Calculated properties

hydrogen-passivated Si(100)-2×1 surface with one H bonded to each dimer Si atom, reaction Si-H* + Si2Cl6 → Si-Cl* + SiH(SiCl3)Cl2 (ligand's swap with surface hydrogen; SiCl3 = trichlorosilyl), slab area 1.18 nm² per cell
functional: transition-state theory on HSE06-D3(BJ)//r2SCAN+rVV10 with a ωB97M-V cluster correction
remark: not checked against measurements
base-10 log of the elementary-step rate constant, in s⁻¹, from the adsorbed initial state at 300 °C: -1.9
base-10 log of the elementary-step rate constant, in s⁻¹, from the adsorbed initial state at 400 °C: 0.3